PBEsol run on Na2Li3SbO5 [Cm, monoclinic] finished: mixing enthalpy with respect to C2/m Li5SbO5 and C2/m Na5SbO5 = 56.41 meV per atom
SCAN run on Na3Li2SbO5 [Cm] (remark: doubtful: it includes the strain energy of another functional's geometry) finished: mixing enthalpy with respect to C2/m Li5SbO5 and C2/m Na5SbO5 = 37.28 meV per atom